{"compound": "orthorhombic C8H7BrN4", "space_group": "Pca2_1", "method": "r2SCAN+rVV10", "nearest-neighbour bond length d(C–H) [Å]": 1.08, "shortest N–N distance [Å]": 1.31, "nearest-neighbour bond length d(C–N) [Å]": 1.34, "shortest C–C distance [Å]": 1.39, "nearest-neighbour bond length d(C–Br) [Å]": 1.90}
{"compound": "orthorhombic Hf1 Mo1 V2", "space_group": "Immm", "method": "r2SCAN", "modulus of rigidity (G) [GPa]": 61.8, "E [GPa]": 160, "Poisson's ratio ν": 0.29, "calculated density [g/cm^3]": 9.51, "modulus of hydrostatic compression [GPa]": 127, "Ranganathan–Ostoja-Starzewski anisotropy index": 0.18}
{"compound": "Sc4RhPd2Au", "space_group": "R-3m", "method": "r2SCAN", "PDOS(EF) of scandium 3d orbitals per eV per atom of Sc": 0.63, "PDOS(EF) of rhodium 4d orbitals per eV per atom of Rh": 0.27, "PDOS(EF) of palladium 4d orbitals per eV per atom of Pd": 0.20, "PDOS(EF) of gold 5d orbitals per eV per atom of Au": 0.12}
{"compound": "Mg2Co2P", "space_group": "P4/mbm", "method": "r2SCAN", "electric field gradient Vzz at Mg [×10²¹ V/m²]": 2.12, "quadrupole asymmetry parameter for magnesium": 0.33, "magnitude of the Mg quadrupole coupling constant [MHz]": 10.2, "highest zero-field quadrupole resonance frequency of the Mg nuclei [MHz]": 2.99, "electric field gradient Vzz at Co [×10²¹ V/m²]": 2.54, "quadrupole asymmetry parameter for cobalt": 0.44}